Calculated properties

rutile titanium(IV) oxide (P4$_{2}$/mnm, tetragonal), oxygen vacancy defect neighboring gallium substituting for titanium, charge +2, spin 1/2, about C1 symmetry, nucleus: Ti with 6 O at 1.87 to 2.14 Å, 2.14 Å from the atom with the most spin; r2SCAN on HSE06 geometries (remark: in a test radical the isotropic part was over 25% off the all-electron value); ⁴⁷Ti isotropic hyperfine coupling constant: 4.17 MHz; ⁴⁷Ti anisotropic hyperfine coupling b (A∥ = a + 2b): -0.21 MHz
β-Ga2O3 (C2/m), Ge on Ga's site next to Ti on Ga's site, charge +1, spin 1/2, on the Ga site with 4 O at a mean 1.84 Å and the Ga site with 6 O at a mean 2.00 Å, about C1 symmetry, nucleus: Ti with 6 O at 1.96 to 2.13 Å, part of the defect and with the most spin; PBEsol on HSE06 geometries (remark: transition-metal guests' couplings missed their lab check; much of the isotropic part may be the PAW potential's error; the orbital term is left out, and may be large); ⁴⁷Ti isotropic hyperfine coupling constant: 23.9 MHz
hafnon (hafnium(IV) silicate), titanium substituting for hafnium neighboring fluorine substituting for oxygen, charge 0, spin 1/2, about Cs symmetry, nucleus: Ti with 7 O at 2.01 to 2.33 Å, part of the defect and with the most spin; DD-PBE0 on HSE06 geometries (remark: transition-metal guests' couplings missed their lab check; much of the isotropic part may be the PAW potential's error; the orbital term is left out, and may be large); ⁴⁷Ti isotropic hyperfine coupling constant: 46.2 MHz
antiferrodistortive strontium titanium trioxide, ruthenium substituting for titanium, charge +1, spin 3/2, about C1 symmetry, nucleus: Ti with 6 O at 1.87 to 2.04 Å, 3.93 Å from the atom with the most spin, mean of 3 alike; DD-PBE0 on HSE06 geometries (remark: hardly checked against measurements for such a metal; some of the distortion may be the host's own); ⁴⁷Ti isotropic hyperfine coupling constant: 0.52 MHz; ⁴⁷Ti anisotropic hyperfine coupling b (A∥ = a + 2b): -0.03 MHz
monoclinic HfO2 (P21/c), Ti on Hf's site next to Zr on Hf's site, charge -2, spin 1, about C1 symmetry, nucleus: Ti with 7 O at 2.14 to 2.34 Å, part of the defect and with the most spin; HSE06 (remark: transition-metal guests' couplings missed their lab check; much of the isotropic part may be the PAW potential's error; the orbital term is left out, and may be large); ⁴⁷Ti isotropic hyperfine coupling constant: 40.5 MHz
zinc-blende gallium monoarsenide, interstitial titanium atom, charge +2, spin 1, about C3v symmetry, nucleus: Ti with 4 Ga at 2.66 to 2.71 Å and 6 As at 2.79 to 2.87 Å, part of the defect and with the most spin; DD-PBE0 on HSE06 geometries (remark: transition-metal guests' couplings missed their lab check; much of the isotropic part may be the PAW potential's error; the orbital term is left out, and may be large); ⁴⁷Ti isotropic hyperfine coupling constant: 20.4 MHz
monoclinic zirconium(IV) oxide, oxygen vacancy defect neighboring titanium substituting for zirconium, charge -1, spin 1/2, on the O site with 3 Zr at a mean 2.09 Å, about C1 symmetry, nucleus: Ti with 6 O at 2.04 to 2.40 Å, part of the defect and with the most spin; r2SCAN on HSE06 geometries (remark: transition-metal guests' couplings missed their lab check; much of the isotropic part may be the PAW potential's error; the orbital term is left out, and may be large; in a test radical the isotropic part was over 25% off the all-electron value); ⁴⁷Ti isotropic hyperfine coupling constant: -8.90 MHz